## monoclinic Sr2Ag3Sn2 (C2/m)
DFT (r2SCAN) results
R at λ = 450 nm: 53 %
R at λ = 550 nm: 58 %
R at λ = 633 nm: 57 %
R at λ = 650 nm: 57 %

## CaYPd4 (F-43m)
DFT (r2SCAN) results
R at λ = 450 nm: 52 %
R at λ = 550 nm: 53 %
R at λ = 633 nm: 57 %
R at λ = 650 nm: 58 %

## hexagonal YMg2Ga6 (P6/mmm)
DFT (r2SCAN) results
R at λ = 450 nm: 71 %
R at λ = 550 nm: 72 %
R at λ = 633 nm: 70 %
R at λ = 650 nm: 71 %

## orthorhombic MgAuZn (Cmcm)
DFT (r2SCAN) results
R at λ = 450 nm: 65 %
R at λ = 550 nm: 74 %
R at λ = 633 nm: 69 %
R at λ = 650 nm: 68 %

## rhombohedral AgAu3Zn4 (R-3m)
DFT (r2SCAN) results
R at λ = 450 nm: 63 %
R at λ = 550 nm: 63 %
R at λ = 633 nm: 72 %
R at λ = 650 nm: 77 %

## orthorhombic Sr3Ag2Sb3 (Cmcm)
r²SCAN+rVV10 results
R at λ = 450 nm: 44 %
R at λ = 550 nm: 35 %
R at λ = 633 nm: 36 %
R at λ = 650 nm: 36 %

## hexagonal Rb3AuPo (P63/m)
r²SCAN+rVV10 results
R at λ = 450 nm: 16 %
R at λ = 550 nm: 13 %
R at λ = 633 nm: 12 %
R at λ = 650 nm: 20 %

## rhombohedral LuMo6S8 (R-3)
DFT (r2SCAN) results
R at λ = 450 nm: 39 %
R at λ = 550 nm: 47 %
R at λ = 633 nm: 47 %
R at λ = 650 nm: 46 %

## VMo4Ir5 (P4/mmm)
DFT (r2SCAN) results
R at λ = 450 nm: 63 %
R at λ = 550 nm: 62 %
R at λ = 633 nm: 61 %
R at λ = 650 nm: 61 %

## TiGa3 (Pm-3m)
DFT (r2SCAN) results
R at λ = 450 nm: 50 %
R at λ = 550 nm: 54 %
R at λ = 633 nm: 48 %
R at λ = 650 nm: 48 %

## hexagonal YNi2Ga3 (P6/mmm)
DFT (r2SCAN) results
R at λ = 450 nm: 43 %
R at λ = 550 nm: 45 %
R at λ = 633 nm: 52 %
R at λ = 650 nm: 51 %

## monoclinic Ti5NbC3 (C2/m)
DFT (r2SCAN) results
R at λ = 450 nm: 45 %
R at λ = 550 nm: 45 %
R at λ = 633 nm: 44 %
R at λ = 650 nm: 44 %

## TaPt3Zn2 (P4/mmm)
DFT (r2SCAN) results
R at λ = 450 nm: 54 %
R at λ = 550 nm: 60 %
R at λ = 633 nm: 63 %
R at λ = 650 nm: 62 %

## orthorhombic CaPtZn (Cmcm)
DFT (r2SCAN) results
R at λ = 450 nm: 50 %
R at λ = 550 nm: 57 %
R at λ = 633 nm: 65 %
R at λ = 650 nm: 66 %

## cubic CaIr4As12 (Im-3)
DFT (r2SCAN) results
R at λ = 450 nm: 47 %
R at λ = 550 nm: 48 %
R at λ = 633 nm: 43 %
R at λ = 650 nm: 42 %

## orthorhombic PrRuSn (Pnma)
DFT (r2SCAN) results
R at λ = 450 nm: 49 %
R at λ = 550 nm: 47 %
R at λ = 633 nm: 46 %
R at λ = 650 nm: 47 %